Computed values

## Mg5In in R32, No. 155
r²SCAN results
ΔEf: -0.06 eV/atom

## BaCo2Ge2O7 in C2/c, No. 15
r²SCAN results
ΔEf: -1.88 eV/atom

## NaCuHfSe2S in Cmcm
r²SCAN results
ΔEf: -1.27 eV/atom

## LiPdSb in F-43m, No. 216
r²SCAN results
ΔEf: -0.56 eV/atom

## Li3ZrN2 in R-3m
r²SCAN results
ΔEf: -1.03 eV/atom

## CaY2Se4 in I-42d, No. 122
r²SCAN results
ΔEf: -2.17 eV/atom

## Mg2MoTe2Cl4 in P3m1, No. 156
r²SCAN+rVV10 results
ΔEf: -1.58 eV/atom

## NbO2(ClO2) in P21, No. 4
GGA-PBEsol results
ΔEf: -1.44 eV/atom

## BaIrGeH in P3m1, No. 156
r²SCAN results
ΔEf: -0.54 eV/atom

## RbAu2Zn3 in P6/mmm, No. 191
r²SCAN results
ΔEf: -0.19 eV/atom

## ScRu6P4 in P-6m2, No. 187
r²SCAN results
ΔEf: -0.79 eV/atom

## LuPt in Pm-3m, No. 221
GGA-PBEsol results
ΔEf: -1.21 eV/atom
measured: LuPt (Pnma): formation enthalpy -236.8 kJ/mol (298 K, high temperature calorimetry)